Crystal & Case & Method & Normal kinetic energy of Si(NH$_{2}$) at 5.4 fs [eV] & Normal kinetic energy of Si(NH$_{2}$) at 10.84 fs [eV] & Normal kinetic energy of Si(NH$_{2}$) at 17.65 fs [eV] & Normal kinetic energy of Si(NH$_{2}$) at 25.56 fs [eV] & Normal kinetic energy of Si(NH$_{2}$) at 35.01 fs [eV] & Normal kinetic energy of Si(NH$_{2}$) at 45.03 fs [eV] \\
\hline
β-Si$_{3}$N$_{4}$(0001) with NH$_{2}$ and NH coverages of 6.0 and 6.0 nm⁻² & recoil ejection of Si(NH2) from the surface, Si(NH$_{2}$) launched as a whole with 22.62 eV along the outward normal, its Si having 3 bonds to surface N and lying 2.27 Å below the outermost atom, 1.50 nm² surface cell, T = 0 K, single trajectory & r2SCAN molecular dynamics & 20.27 & 16.06 & 11.25 & 7.88 & 5.75 & 4.41 \\